Calculated properties

Crystal & Space group & System & Method & E_vac − EF [eV] & experiment \\
\hline
Li2HgTl & P4/mmm & (210) surface & r²SCAN+rVV10 & 3.64 & - \\
keithconnite (Pd20Te7) & - & (11-23) surface & r2SCAN & 4.74 & - \\
(10-1) niobium diarsenide surface & C2/m, no. 12 & - & r2SCAN & 5.11 & - \\
Ba3In & Pnma & (210) surface & r2SCAN & 2.26 & - \\
La3ZrPd12 & Im-3m & (100) surface & r2SCAN & 4.09 & - \\
(001) Al3 Zr5 surface & I4/mcm, no. 140 & - & r2SCAN & 3.74 & Al3 Zr5 (phase not stated): work function 3 eV (1550 K, approximate) \\
(30-31) Co3 In1 Sn2 surface & P6/mmm, no. 191 & - & r²SCAN+rVV10 & 4.53 & - \\
(110) Au1 Ba1 Sn1 surface & Imm2, no. 44 & - & r²SCAN+rVV10 & 2.61 & - \\
Zr4TiN5 & I4/m & (001) surface & r2SCAN & 2.22 & - \\
(110) Hg2 In2 Sr1 surface & I4/mmm, no. 139 & - & r2SCAN & 3.45 & - \\
(21-30) Al3 Ir1 surface & P63/mmc, no. 194 & - & r2SCAN & 4.44 & - \\
(112) B2 Co1 Fe4 Si1 surface & I4/mcm, no. 140 & - & r2SCAN & 4.25 & - \\